Calculated properties

Ti3Ta2V4C6 (C2/m) by r2SCAN → average volume per atom 11.2 Å^3/atom
Zr₄Mg₃N₇ (I4/mmm, No. 139) by r2SCAN → average volume per atom 11.4 Å^3/atom
ZnInGeAs3 (Cm) by r²SCAN+rVV10 → average volume per atom 24.1 Å^3/atom
In₁₄ZnMnNaAs₁₆ (C2, No. 5) by r2SCAN → average volume per atom 27.4 Å^3/atom
Sc3Ga5O12 (Ia-3d) by HSE06 → average volume per atom 10.7 Å^3/atom
Ir₃Rh₃Tb₂Ba (P3̄m1, No. 164) by r2SCAN → average volume per atom 18.5 Å^3/atom
AgGeBr3·H2O (Cc) by HSE06 → average volume per atom 30.6 Å^3/atom
Pd₇BaClF₁₅ (Pm, No. 6) by r²SCAN0 → average volume per atom 15.0 Å^3/atom
Zn₃NiMo₆N₂ (R32, No. 155) by r2SCAN → average volume per atom 12.7 Å^3/atom
BeCd₂Te₃ (P2₁/c, No. 14) by r²SCAN+rVV10 → average volume per atom 30.9 Å^3/atom
InYPb₂Ca₂Te₆ (C2/m, No. 12) by r2SCAN → average volume per atom 33.9 Å^3/atom
LaSiC6 (P6/mmm) by r²SCAN+D4 → average volume per atom 12.2 Å^3/atom
Pd₆Cs₃Se₈ (Amm2, No. 38) by r2SCAN → average volume per atom 30.9 Å^3/atom
Ag₇CmV₇MoO₈F₃₂ (P1, No. 1) by r2SCAN → average volume per atom 13.1 Å^3/atom
Mg₈PbAg₁₆Ge₇Se₃₂ (P4̄, No. 81) by HSEsol → average volume per atom 25.4 Å^3/atom
Cr₅Si₂O₁₂ (P1̄, No. 2) by r²SCAN+U+rVV10 → average volume per atom 10.5 Å^3/atom
Ti4Sn2O9 (C2) by r2SCAN → average volume per atom 14.3 Å^3/atom
Bi₇Y₈CaTe₂₄ (R3m, No. 160) by r2SCAN → average volume per atom 36.4 Å^3/atom
Mo₂Ta₇CsN₁₀ (P6̄m2, No. 187) by r²SCAN+rVV10 → average volume per atom 11.3 Å^3/atom
Al₂La₅CsN₂ (P4/mmm, No. 123) by r2SCAN → average volume per atom 28.1 Å^3/atom
Fe₂Mn₃Ge₂Si (Cm, No. 8) by r2SCAN → average volume per atom 13.7 Å^3/atom
VNb₂Li₃O₆ (Cmcm, No. 63) by r²SCANh → average volume per atom 9.0 Å^3/atom
HfCu₂I₆ (P2₁/c, No. 14) by r²SCAN+D4 → average volume per atom 35.8 Å^3/atom
SnOs₂Sc₄Ba (Cmcm, No. 63) by r²SCAN+rVV10 → average volume per atom 23.6 Å^3/atom